Q: What does transition-state theory on HSE06-D3(BJ)//r2SCAN+rVV10 give for the reaction S-H* + InMe3 → S-InMe2* + CH4 (first ligand exchange) on Ge(100)-(2×1) with SH-Ge-Ge-H dimers, all oriented the same way along the row (1.28 nm² cell) (remark: r2SCAN+rVV10 missed its lab check on barriers)?
A: The lg(r/s⁻¹) per free surface site, gas → TS, 1 Torr, 100 °C is 1.0, the lg(r/s⁻¹) per free surface site, gas → TS, 1 Torr, 200 °C is 0.6, the lg(r/s⁻¹) per free surface site, gas → TS, 1 Torr, 300 °C is 0.4, the lg(r/s⁻¹) per free surface site, gas → TS, 1 Torr, 400 °C is 0.3, the log10 k_ads→TS (k in s⁻¹) at 100 °C is 4.3 and the log10 k_ads→TS (k in s⁻¹) at 200 °C is 6.1.

Task: estimate the transition-state theory on ωB97M-V//r2SCAN+rVV10 result for the reaction O-Ga(NMe2)2* + H → O-Ga(NMe2)(NMeCH2)* + H2 (hydrogen abstraction by a radical; following O-H* + Ga(NMe2)3 → O-Ga(NMe2)2* + HNMe2; the grafted Ga is bonded to one O and one OH of the surface) on α-cristobalite SiO2(101) with 4.9 single silanols per nm² (1.63 nm² cell) (remark: not checked against measurements).
Answer: lg(r/s⁻¹) per free surface site, gas → TS, 1 Torr, 100 °C 3.0, lg(r/s⁻¹) per free surface site, gas → TS, 1 Torr, 200 °C 3.5, lg(r/s⁻¹) per free surface site, gas → TS, 1 Torr, 300 °C 3.8 and lg(r/s⁻¹) per free surface site, gas → TS, 1 Torr, 400 °C 4.0